First-principles data

[r2SCAN] orthorhombic Al4CaBaO8 [Imm2], at 300 K: lattice thermal conductivity within one 100 nm grain (a) = 3.1 W/(m K), lattice thermal conductivity within one 100 nm grain (b) = 3.4 W/(m K), lattice thermal conductivity within one 100 nm grain (c) = 3.2 W/(m K)
[r2SCAN] rhombohedral AgSbS2O8 [R-3] (remark: has imaginary modes; without LO-TO splitting): highest zone-center phonon = 1257 cm⁻¹
[r2SCAN] monoclinic TiNaKO3 [C2/c]: isochoric specific heat at 298 K = 0.756 J/(g K)
[HSE06 with spin–orbit coupling] orthorhombic MgRb2H4 [Pnma], electrons as charge carriers: highest power factor over relaxation time (300 K) = 12 ×10¹⁰ W/(m K² s), highest power factor over relaxation time (600 K) = 23 ×10¹⁰ W/(m K² s), highest power factor over relaxation time (900 K) = 34 ×10¹⁰ W/(m K² s)
[r²SCAN+rVV10] monoclinic CuBiSrSe3 [P21/m]: rms displacement along one axis at 298 K (Sr) = 0.109 Å, rms displacement along one axis at 298 K (Bi) = 0.108 Å, rms displacement along one axis at 298 K (Cu) = 0.144 Å, rms displacement along one axis at 298 K (Se) = 0.105 Å
[r²SCAN+rVV10] hexagonal BiCuCa [P63/mmc] (remark: has imaginary modes): most imaginary phonon frequency = -23 cm-1
[HSE06 with spin–orbit coupling] hexagonal BiAgCa [P63/mmc]: undoped carriers of each sign (300 K) = 1.3e+20 per cm³, undoped carriers of each sign (600 K) = 1.4e+20 per cm³, undoped carriers of each sign (900 K) = 1.7e+20 per cm³
[r2SCAN] tetragonal Cu2BaSe2 [I4/mmm]: vibrational free energy (50 K) = 18 meV/atom, vibrational free energy (100 K) = 10 meV/atom, vibrational free energy (200 K) = -20 meV/atom, vibrational free energy (298 K) = -61 meV/atom, vibrational free energy (600 K) = -234 meV/atom, vibrational free energy (1000 K) = -522 meV/atom